crystal; symmetry; system; method; remark; calculated band gap [eV]
(110)-oriented ordered In₀.₅Ga₀.₅Bi surface; C2/m, No. 12; film thickness 8.5 Å; HSE; -; 0.00
Au1 Ba1 Mg2 Pt1; Fmm2, No. 42; -; r²SCAN; -; 0.00
ordered In₀.₂Al₀.₈P₀.₂Sb₀.₈; I-4, No. 82; -; HSE; -; 1.79
As2 Ga3 P1; Cc, No. 9; -; TASK; -; 1.99
(110)-oriented Mg5 O6 Zn1 surface; P-4m2, No. 115; film thickness 11.9 Å; HLE16; -; 3.81
As1 Mn2 V1; Fm-3m, No. 225; -; HSE; doubtful; 0.36
Se4 Sn1 Zr1; P2/c, No. 13; 2D sheet, thickness of 2 layers; HSEsol; -; 1.07
plutonium oxide chloride (PuOCl); P4/nmm, No. 129; -; GGA-PBEsol; doubtful; 0.00
(10-10)-oriented N4 Sc2 Zr3 surface; P-3m1, No. 164; film thickness 11.1 Å; HSE; -; 0.00
Ag1 Au3 Mg2 Y2; I4mm, No. 107; -; r²SCAN+SOC; -; 0.00
Ti4CoBi2; I4/mcm; (101) surface, 4.4 Å film; DFT-LDA; -; 0.00
MgYAl4; Immm; (100) surface, 11.2 Å film; r²SCAN+rVV10; -; 0.00